Calculated properties

* the reaction CH3C(O)CHC(CH2)O* → CH3C(O)CHCCH2* + O* on Si-terminated NiSi2(111): RPBE//rev-vdW-DF2 (remark: not checked against measurements) ΔE of reaction with adsorbates at infinite separation 0.12 eV
* unsupported 5-cation-layer ZrO2 (100) slab cleaved from the antipolar Pbca phase, pristine surface, indexed using lattice parameters 10.1, 5.3 and 5.1 Å: r2SCAN+rVV10 (remark: not checked against measurements; it may have no barrier to the lower form; only metastable) average bond length of 2-fold coordinated O at the surface with the higher vacuum level 1.99 Å, mean atoms-in-molecules (AIM) charge per O atom bonded to 2 cations at the face whose vacuum level lies higher -1.23 e, average bond length of 4-fold coordinated O at the surface with the higher vacuum level 2.23 Å, mean atoms-in-molecules (AIM) charge per O atom bonded to 4 cations at the face whose vacuum level lies higher -1.37 e
* w-GaN with mutually compensating cation and nitrogen vacancies (2.08% and 2.08% of the respective sublattices), supercell of Ga47N47, σij = 0 for all components: DFT-r2SCAN (remark: not checked against measurements) k_t² 1.4 %
* CH3N(C)CH2CCH2 adsorbed on Ni(111): rev-vdW-DF2 minimum bond length from adsorbed-species carbon to surface nickel 1.84 Å, minimum bond length from adsorbed-species hydrogen to surface nickel 1.76 Å, maximum C-N bond length within the adsorbate 1.47 Å, r_max(C–C), adsorbate-internal bonds 1.51 Å, intra-adsorbate C–H bond length 1.15 Å
* Si (elemental silicon), antimony at a substitutional site neighboring an interstitial carbon atom, charge 0, spin 1/2, about Cs symmetry, nucleus: Si with 1 C at 1.77 Å, 2 Si at 2.31 Å and 1 Sb at 2.67 Å, 2.74 Å from the atom with the most spin: DD-PBE0 on HSE06 geometries Voronoi atomic spin population ρ 0.019 electrons
* SiH2(GeH3)-GeH3 + 2 HF reaction (aqueous, Si-Ge cleavage, SiGe cluster model), 3 additional explicit water molecules, 1 M preassociated etchant, direct pathway without adduct formation: B3LYP-D4/C-PCM (remark: this method missed its lab check; ωB97M-V's barriers for Ge and SiGe are far above those from measured etch rates) ΔG at 25 °C from the lower to the upper of the two points defining the ωB97M-V barrier 123.2 kJ/mol
* glassy Ga2O3, O atom (neighbours Ga at 1.84 Å (which has 4 O), Ga at 1.90 Å (5 O), Ga at 1.91 Å (3 O); 3.06 Å from the defect) at an O vacancy (charge 0; the missing O was bonded to 3 Ga; nearest metals Ga at 1.5 Å, Ga at 1.7 Å, Ga at 2.2 Å, Ga at 3.3 Å and Ga at 3.5 Å): r2SCAN with a full core hole (remark: such values missed their lab check; a learned potential made the glass) O K-edge absorption onset shift relative to the same atom without the defect -0.52 eV, O K-edge XAS centroid shift vs. the same atom in the defect-free structure 0.10 eV
* Rb2SbBr6 in Fm-3m, r2SCAN structure: PBEsol + Boltzmann transport with a constant mean free path (remark: the same calculation in r2SCAN missed its lab check; without dispersion, so weakly bound layers or chains may lie too far apart) ordinary low-field Hall coefficient RH at 295 K (negative for electrons) -5.55 ×10⁻¹⁰ m³/C
* HF* on N-precovered Rh(111), 6.0 N nm⁻², A = 1.01 nm²: optB88-vdW//rev-vdW-DF2 (remark: the same calculation in rev-vdW-DF2 missed its lab check on clean surfaces; the layer rearranges into a lower form than its reference) surface binding energy of the adsorbate, Eb (negative if bound) -0.25 eV, change in adsorption energy relative to the clean surface (positive = weaker binding) -0.04 eV
* gas-phase ion-pair formation e⁻ + Si(OMe)2(OEt) → Si(OMe)(OEt)⁺ + OCH3⁻ + e⁻: B2GP-PLYP-D3(BJ)//ωB97X-D3(BJ) (remark: not checked against measurements) Eth (thermochemical, 0 K) 9.67 eV
* diamond (carbon), tungsten at a substitutional site: DD-RSH-CAM nearest-neighbour W–C distance, charge state +2 1.81 Å, off-center displacement of W (charge state +2) 0.54 Å, nearest-neighbour W–C distance, charge state +1 1.84 Å, off-center displacement of W (charge state +1) 0.08 Å, nearest-neighbour W–C distance, charge state 0 1.85 Å, off-center displacement of W (charge state 0) 0.03 Å
* SiI3N(C(CH3)(NCH3))(CH3) adsorbed on Si-terminated IrSi(011) (axes b < a < c): rev-vdW-DF2 (remark: a lower, chelated state may have been missed) minimum bond length from adsorbed-species nitrogen to surface silicon 1.93 Å, maximum C-N bond length within the adsorbate 1.48 Å, intra-adsorbate C–C bond length 1.50 Å, intra-adsorbate N–Si bond length 1.78 Å, maximum Si-I bond length within the adsorbate 2.48 Å
* monoclinic (P21/c) ZrO2 with Ge on 6.25% of the cation sites, clamped to the polar phase's (001) plane at 0% biaxial strain, in its own lowest orientation, one quasi-random Zr30Ge2O64 cell: DFT-r2SCAN (remark: not checked against measurements) direction-averaged clamped-strain static permittivity 20.6, zero-frequency out-of-plane permittivity, strain-clamped, with the long axis along the film normal and an in-plane twofold axis 17.5, tr(ε∞)/3 4.85, smallest principal component of the clamped static dielectric tensor 17.4, intermediate principal static κ at fixed strain 22.0, greatest principal value of the static relative permittivity tensor at zero strain change 22.5
* short-circuited Mo/o-Hf0.5Zr0.5O2/Mo heterostructure (polar Pca2_1 phase, all layers (001)-oriented), 8 cation planes thick, ordered alloy, bcc Mo strained to fit the film, abrupt single-domain model, polarization counted from cubic fluorite, at the interface that the polarization points toward: r2SCAN+rVV10 (remark: not checked against measurements; the electrode is strained by up to 5.6%) area-normalised count of contacts from film oxygen to electrode molybdenum 9.5 per nm², shortest O(film)–Mo(electrode) distance 2.07 Å, interatomic distance averaged over O(film)···Mo(electrode) contacts 2.20 Å, area-normalised count of contacts from film zirconium to electrode molybdenum 17.0 per nm², shortest Zr(film)–Mo(electrode) distance 2.77 Å, interatomic distance averaged over Zr(film)···Mo(electrode) contacts 3.37 Å
* the reaction SiH2Br2* → SiH2Br* + Br* on W(110): r2SCAN+rVV10//rev-vdW-DF2 (remark: the same calculation in rev-vdW-DF2 missed its lab check; it probably has a faster way to split; further bonds break past the saddle) activation barrier relative to the adsorbed reactant 0.24 eV, transition-state energy relative to the gas-phase reactant -3.07 eV
* the reaction SiBr3N(CH3)2* → N(CH3)2* + SiBr3* on Si-terminated C49-TiSi2(021) (axes a < c < b): r2SCAN+rVV10//rev-vdW-DF2 (remark: not checked against measurements) ΔE of reaction with adsorbates at infinite separation -0.95 eV
* gaseous SiF4(NH3)⁺, doublet, in loosely held pieces, cation of: amminetetrafluorosilicon: ωB97X-D3(BJ) vibrational zero-point energy 1.273 eV
* monoclinic hafnium(IV) oxide, molybdenum replacing hafnium, charge -2, spin 1, about C1 symmetry, nucleus: O with 2 Hf at 1.98 to 2.07 Å and 1 Mo at 2.17 Å, 2.17 Å from the atom with the most spin: DFT-HSE06 (remark: this charge is never the stable one) ¹⁷O principal hyperfine coupling constant (smallest in magnitude) 1.07 MHz, ¹⁷O A-tensor eigenvalue of intermediate magnitude 3.62 MHz, ¹⁷O HFC principal value Aii (greatest in magnitude) 4.90 MHz, core contribution to the ¹⁷O Fermi contact term 0.42 MHz
* H-transfer step from adsorbed C2H5 to the Ru(10-11) surface, C2H5* → CH3CH* + H*: r2SCAN+rVV10//rev-vdW-DF2 (remark: not checked against measurements) ΔE of reaction with adsorbates at infinite separation -0.56 eV
* Al atom dissolved interstitially in amorphous GeO2, EF = Eg/2 above the VBM: PBEsol on r2SCAN geometries (remark: not checked against measurements; a learned potential made the glass) energetically favored charge state 1 e
* CH3CHNCH3 on the Al-terminated (100) surface of RuAl: optB88-vdW//rev-vdW-DF2 (remark: the same calculation in rev-vdW-DF2 missed its lab check) surface binding energy of the adsorbate, Eb (negative if bound) -1.54 eV, formation energy relative to CH4(g), NH3(g) and H2(g) 1.87 eV
* F atom loss from gaseous C2F6 to form C2F5, parent molecule: hexafluoroethane: CCSD(T)//ωB97X-D3(BJ) (remark: not checked against measurements) BDE(0 K) 5.37 eV
* gas-phase reaction Co(tfac)3 → Co(tfac)2 + tfac, tfac: trifluoroacetylacetonato: a collision-limit estimate on PBE0-D3(BJ) (remark: not checked against measurements; the functionals disagree widely) upper-bound log10 k(p→∞) at 200 °C, with k in s⁻¹ 5.4, upper-bound log10 k(p→∞) at 300 °C, with k in s⁻¹ 8.5, upper-bound log10 k(p→∞) at 400 °C, with k in s⁻¹ 10.7
* amorphous InGaZnO4 of low density (5.24 g/cm³), O atom (bonded to 1 In, 1 Ga and 1 Zn; 2.71 Å from the defect) at an O vacancy (charge 0; the missing O was bonded to 1 In, 1 Ga and 1 Zn; nearest metals Zn at 1.6 Å, Ga at 1.8 Å, In at 2.5 Å, Zn at 2.6 Å and In at 3.1 Å): LAK on r2SCAN geometries (remark: such values missed their lab check; a learned potential made the glass) C_Q(¹⁷O) 4.25 MHz
* a-HfO2/a-SiO2 MIM structure (TiN(001) electrodes, added O dose of 1.7 × 10¹⁴ atoms/cm²), O atom (bonded to 1 Si at 1.62 Å and 1 Ti at 1.84 Å with an angle of 133°; 2.0 Å into the amorphous SiO2 from the electrode's outer plane) in a stack: LAK ΔSCF on r2SCAN geometries (remark: atoms' shifts narrowly missed their lab check; one small model of the interface; the shift's zero is unsure by a few tenths of an eV; includes this model's interface dipole) ΔEB(O 1s) relative to the a-HfO2 average taken 3–5.5 Å from the metal electrode -1.06 eV
* O vacancy with added 2 F near the interface of Al2O3 on GaN(0001), 0.8 Å into amorphous Al2O3 from interface 1 (Ga face, (0001), of GaN): DFT-r2SCAN (remark: one site in one model; a lower structure may be missing; not checked against measurements) binding energy (positive if bound) relative to 2 separate atoms of interstitial F 5.2 Å into the amorphous Al2O3 (Fermi level at the VBM of GaN) 2.12 eV, binding energy (positive if bound) relative to 2 separate atoms of interstitial F 5.2 Å into the amorphous Al2O3 (Fermi level at mid-gap of GaN) 2.12 eV
* amorphous SiO2 with 4.1 OH/nm², reaction O-H* + MoOCl4 → O-MoOCl3* + HCl at a full inhibitor layer of ethanol (bound by EtOH + OH* → C2H5O* + H2O; 3.4 per nm²), less one molecule per cell,, supercell area of 1.45 nm²: r2SCAN+rVV10 (remark: an unconfirmed saddle; one patch of a glass that a learned potential made; the slab has a lower form) H–Cl distance between the reacting atoms in the transition state 1.69 Å, Mo–O distance between the reacting atoms in the transition state 2.04 Å, minimum reacting O-H separation at the transition state among 3 1.06 Å, d(O–H)_TS, longest of 3 reacting pairs 1.39 Å, Mo–Cl distance between the reacting atoms in the transition state 2.69 Å
* amorphous oxide of In and Ga in the atomic ratio 1:1, O atom (bonded to 2 In and 1 Ga at 1.85 to 2.22 Å), quenched structure 2, no defects: DFT-r2SCAN (remark: such values missed their lab check; a learned potential made the glass; the sign means little, as η is near 1) C_Q(¹⁷O) 2.87 MHz, EFG asymmetry parameter η 0.93
* elementary step SiH* → H* + Si* on the Si-terminated NbSi2(10-12) slab: RPBE//rev-vdW-DF2 activation barrier relative to the adsorbed reactant 0.77 eV
* O-site N dopant in amorphous InGaZnO (In/Ga/Zn = 2/1/1), at the oxygen site whose three bonds to indium measured 2.02, 2.06 and 2.12 Å before defect formation: HISS (remark: a learned potential made the glass; not checked against measurements, and a related check on crystals missed; a single hole may be bound too weakly; one site in one model) charge-state transition level (+1/0) under the CBM 0.89 eV, charge-state transition level (0/-1) under the CBM 0.84 eV, charge-state transition level (+1/0) referenced to the VBM 2.16 eV, charge-state transition level (0/-1) referenced to the VBM 2.21 eV
* Pd5TlP in P4/mmm, tetragonal, cell and coordinates from the r²SCAN meta-GGA: r2SCAN + Boltzmann transport with a constant relaxation time (remark: this method missed its lab check on Hall coefficients for a constant mean free path; the mean Hall coefficient's sign depends on the scattering that is assumed) initial slope dρ_H/dB of the ordinary Hall resistivity for B ∥ a at 295 K (negative if electron-like) 1.54 ×10⁻¹⁰ m³/C, low-field ordinary RH (295 K, H ∥ c) 4.04 ×10⁻¹⁰ m³/C, direction-averaged ordinary low-field Hall coefficient RH at 295 K (negative for electrons) 2.38 ×10⁻¹⁰ m³/C
* the reactant complex of the gas-phase ligand exchange MoOCl3 + BH3 → MoH(O)Cl2 + BH2Cl, doublet: ωB97X-D3(BJ) d(Mo–Cl) for the bond broken by the reaction 2.23 Å, Mo-Cl MBO (bond broken on reaction) 1.15, d(B–H) for the bond broken by the reaction 1.31 Å, B-H MBO (bond broken on reaction) 0.57, Mo–H separation for the bond created by the reaction 1.92 Å, MBO of the Mo–H bond that forms in the reaction 0.37